First-principles data

monoclinic HfO2(001) hydroxylated to 7.6 bridged OH groups/nm², surface Hf atom (bonded to 6 O, and to Cl of the adsorbate; 1.1 Å below the adsorbate-free surface's top heavy atom) beside the adsorbed product of the step O-H* + TaCl5 → O-TaCl4* + HCl, coverage 0.95 × 10¹⁴ cm⁻²
functional: PBEsol ΔSCF on r2SCAN+rVV10 geometries
remark: its lab check passed, but had no case like this; its calibration, in a metal, may not carry over; the product may have lower forms; less sure for a transition metal in a compound
binding energy E_b of the hafnium 4f7/2 level with respect to the vacuum level of the surface without adsorbates (calibrated to one measured line): 21.28 eV